hybrid DFT (HSE06) run on GaTi₃C (Cmmm), neutral C vacancy, 30-atom cell, μi = μi(pure element) (remark: doubtful: it includes the strain energy of another functional's geometry) finished: formation enthalpy = 2.78 eV
DFT (r2SCAN) run on Ta₂Ba₃NaO₉ (P3̄m1), neutral Ba vacancy (site 1 of 2), 30-atom cell, μi = μi(pure element) (remark: doubtful: a reported test of magnetic order or of stability may not show what is said of it) finished: formation enthalpy = 8.98 eV
PET-OMAD-S (machine-learned potential) run on Ni₃Pt₅Si₈ (Pm), neutral Si vacancy (site 7 of 8), 32-atom cell, μi = μi(pure element) finished: formation enthalpy = 1.56 eV
MACE-MPA-0 (machine-learned potential) run on Ca2PtGe2 (C2/m), neutral Pt vacancy, 30-atom cell, from the pure elements finished: formation enthalpy = 2.30 eV
PET-OMat-S (machine-learned potential) run on ordered In₀.₅Ga₀.₅As (P4̄m2), neutral Ga vacancy, 32-atom cell, μi = μi(pure element) finished: formation enthalpy = 2.94 eV
r²SCAN+SOC run on Zn₃Cd₃S₄Te₂ (Cm), neutral Zn vacancy (site 1 of 3), 36-atom cell, μi = μi(pure element) (remark: doubtful: it includes the strain energy of another functional's geometry) finished: formation enthalpy = 2.03 eV
GAM run on AlCdCuS₃ (Cm), neutral S vacancy (next to 2 Al, 1 Cd and 1 Cu), 36-atom cell, μi = μi(pure element) (remark: doubtful: it includes the strain energy of another functional's geometry) finished: formation enthalpy = 2.99 eV
DFT (r2SCAN) run on PdAuO2 (P63/mmc), neutral Au-on-Pd antisite, 32-atom cell, from the pure elements finished: formation enthalpy = 1.64 eV
DFT-PBEsol run on Mo2CrPtN (P4/mmm), neutral Mo vacancy, 30-atom cell, from the pure elements finished: formation enthalpy = 1.43 eV
DFT-PBEsol run on Cd₂MgS₃ (Cm), neutral S vacancy (site 2 of 6), 36-atom cell, μi = μi(pure element) finished: formation enthalpy = 2.75 eV
MACE-MPA-0 (machine-learned potential) run on Al₅In₃PAs₇ (Cm), neutral P self-interstitial, 48-atom cell, μi = μi(pure element) finished: formation enthalpy = 2.01 eV
SevenNet-l3i5 (machine-learned potential) run on RbBe4As3 (P4/mmm), neutral Be interstitial, 64-atom cell, from the pure elements finished: formation enthalpy = 1.20 eV
DFT (r2SCAN) run on Pb₇S₃Se₄ (C2/m), neutral Se-on-S antisite (site 2 of 2), 28-atom cell, μi = μi(pure element) finished: formation enthalpy = 0.01 eV
DFT (LDA) run on Al₂Ga₂NP₃ (P3m1), neutral N-on-Al antisite (next to 4 P), 32-atom cell, μi = μi(pure element) (remark: doubtful: it includes the strain energy of another functional's geometry) finished: formation enthalpy = 3.73 eV
DFT-PBEsol run on CuAu₅Mn (P4/mmm), neutral Cu-on-Au antisite (11-fold site), 28-atom cell, μi = μi(pure element) finished: formation enthalpy = 0.35 eV
DFT-PBEsol run on Zn₃Cu₂Ca (P6/mmm), neutral Ca vacancy, 36-atom cell, μi = μi(pure element) finished: formation enthalpy = 2.92 eV